Hg3PbTe4 (space group Pm-3m)
functional: LDA
remark: doubtful: the cell and its end members may not have kept one structure
energy of mixing from PbTe and HgTe in the Fm-3m structure: 55.50 meV/atom